Calculated properties

Formula  Case  Method  Result
gas-phase reaction Rh(hfac)(CO)₂ + H₂O → RhH(hfac)(OH)(CO)₂  hfac: hexafluoroacetylacetonate  ωB97X-D3(BJ)  Hirshfeld partial charge on the Rh atom of the first reactant 0.25 e; d(O–H) of the reacting bond in the second reactant 0.96 Å; Mayer's bond order for the reacting oxygen-hydrogen bond in the second-listed reactant 1.00; O Hirshfeld charge (reactant 2) -0.33 e
gas-phase oxidative-addition pathway from Rh(CH₂CHCH₂)(CO)₂ + H₂S to RhH(CH₂CHCH₂)(SH)(CO)₂  -  ωB97X-D3(BJ)  Hirshfeld partial charge on the Rh atom of the first reactant 0.16 e; d(S–H) of the reacting bond in the second reactant 1.34 Å; Mayer's bond order for the reacting sulfur-hydrogen bond in the second-listed reactant 0.99; S Hirshfeld charge (reactant 2) -0.13 e